DFT results

Lu3Y3MoSb2(10-10) slab in P-62m, hexagonal by r²SCAN => γ_surf 1.0 J m-2
K3InAs2(100) slab in Ibam, orthorhombic by r²SCAN+rVV10 => γ_surf 0.3 J m-2
Nb5S2(001) slab in I4/mmm, tetragonal by r²SCAN+rVV10 => γ_surf 0.4 J m-2
ScNiAl(121) slab in Imma, orthorhombic, spin-unpolarized by r²SCAN => γ_surf 1.8 J m-2
TiCo2Ni(001) slab in P4/mmm, tetragonal by r²SCAN => γ_surf 2.7 J m-2
FeCoAs in F-43m, (211) surface by r²SCAN => γ_surf 1.7 J m-2
half-Heusler LiInSn(310) slab in F-43m, cubic by r²SCAN => γ_surf 0.7 J m-2
Ba2NiPt2(10-16) slab in P-3m1, trigonal by r²SCAN => γ_surf 0.5 J m-2
Ba12Zn11PdZr2S28(11-2) slab in Cm, monoclinic by r²SCAN => γ_surf 0.5 J m-2
MgBeC(001) slab in P4/nmm, tetragonal by r²SCAN+rVV10 => γ_surf 1.1 J m-2
TiTaN2(20-23) slab in P-6m2, hexagonal by r²SCAN => γ_surf 2.7 J m-2
ZrFe3(0001) slab in R-3m, rhombohedral by r²SCAN => γ_surf 2.3 J m-2
NbPt2(051) slab in Immm, orthorhombic by r²SCAN => γ_surf 2.4 J m-2
RbKPbSnBr2Cl4 in P-1, (01-1) surface by r²SCAN+rVV10 => γ_surf 0.3 J m-2
Ti3Au4N2(01-13) slab in P-3m1, trigonal by PBEsol => γ_surf 1.3 J m-2
ordered Hf2In0.5Ga0.5N(101) slab in Pmmn, orthorhombic by r²SCAN => γ_surf 1.6 J m-2